a-Si2Ta2O9/SiGe3 interface / dielectric-dependent PBE0 (remark: a learned potential made the glass; this method failed its lab check) / calculated insulator band gap 6.757 eV
F-43m CuI(110) on I-42d CuInTe2(110) / r2SCAN+rVV10 with HSE06 band edges (remark: not checked against measurements) / valence band offset of CuI with respect to CuInTe2 -0.44 eV / conduction band offset of CuI with respect to CuInTe2 1.28 eV